Computed values

Crystal	System	Functional	Remark	FM slab spin moment difference, coated minus uncoated [μB per molecule]
bare Co(0001) surface	ordered monolayer of the phosphonic acid C11H25O3P (R-PO(OH)2 → RPO3H* + ½ H2, R = undecyl), surface density 3.17 molecules per nm², 1 in each cell	r2SCAN+rVV10 on rev-vdW-DF2 geometries	not checked against measurements; uncertain by about 0.2 μB	0.4